First-principles data

Crystal  Case  Method  Remark  Result
bilayer of ZrSSe (Se-Zr-S from the bottom) on ZrSSe (S-Zr-Se from the bottom) in AbC CbA stacking  stacking order: bottom → top, anions: uppercase  LDA  not checked against measurements  total energy relative to the AbC AcB stacking 66.86 meV per unit cell; van der Waals gap (distance between facing atomic planes) 3.480 Å
SnS₂ monolayer capped by ZrSSe (S-Zr-Se from the bottom), with the cap layer shifted 7/12 of the long in-plane cell diagonal from AbC CbA stacking  sites lettered from the bottom, anions upper-case, strained to a shared lattice, AbC AcB at 1/3  r2SCAN+rVV10  not checked against measurements  total energy relative to the AbC AcB stacking -2.77 meV per unit cell; van der Waals gap (distance between facing atomic planes) 3.090 Å; change in electrostatic potential from the bottom vacuum to the top vacuum -62.6 mV
PtSe₂-supported ZrSSe layer (S-Zr-Se upward) in AbC BaC registry  stacking order: bottom → top, anions: uppercase, in-plane lattices: strained to match  rev-vdW-DF2  not checked against measurements; sensitive to the choice of valence shells  total energy relative to the AbC AcB stacking -16.27 meV per unit cell; van der Waals gap (distance between facing atomic planes) 2.991 Å
SnSSe on SnS₂ with the S plane at the interface (S-Sn-Se upward), AbC CbA stacking  stacking order: bottom → top, anions: uppercase, in-plane lattices: strained to match  r2SCAN+rVV10  not checked against measurements  total energy relative to the AbC AcB stacking 76.15 meV per unit cell; van der Waals gap (distance between facing atomic planes) 3.782 Å; change in electrostatic potential from the bottom vacuum to the top vacuum 300.2 mV
bilayer of SnSSe (Se-Sn-S from the bottom) on SnSSe (S-Sn-Se from the bottom) in AbC CbA stacking  stacking order: bottom → top, anions: uppercase  rev-vdW-DF2  not checked against measurements; sensitive to the choice of valence shells  total energy relative to the AbC AcB stacking 92.24 meV per unit cell; van der Waals gap (distance between facing atomic planes) 3.811 Å
CdI₂-type ZnCl₂ layer stacked antiparallel on PtS₂ in the AbC BaC configuration  stacking order: bottom → top, anions: uppercase, in-plane lattices: strained to match  optB86b-vdW  not checked against measurements  total energy relative to the AbC AcB stacking 0.78 meV per unit cell; van der Waals gap (distance between facing atomic planes) 3.070 Å; change in electrostatic potential from the bottom vacuum to the top vacuum 130.7 mV; interlayer shear frequency ωS in the rigid-layer model 16.4 1/cm; interlayer breathing mode frequency in the rigid-layer approximation 32.8 1/cm
double-layer CdCl₂ with a 180° interlayer rotation and atomic planes stacked AbC CbA from bottom to top  stacking order: bottom → top, anions: uppercase  r2SCAN+rVV10  not checked against measurements  total energy relative to the AbC AcB stacking 59.64 meV per unit cell; van der Waals gap (distance between facing atomic planes) 3.644 Å
MgBr₂ on SnSe₂ in antiparallel AbC CbA stacking  stacking order: bottom → top, anions: uppercase, in-plane lattices: strained to match  HSE06-D3(BJ) on r2SCAN+rVV10 geometries  not checked against measurements; sensitive to the layer spacing, which this method didn't relax  total energy relative to the AbC AcB stacking 86.32 meV per unit cell